Calculated properties

Formula  Space group  Theory  Remark  Average volume per atom [A^3/atom]
ZnLu₂La  P4mm  PET-OMat-S (machine-learned potential)  -  28
AlMn₂  I4/mcm  HSE06  not the ground state; doubtful  12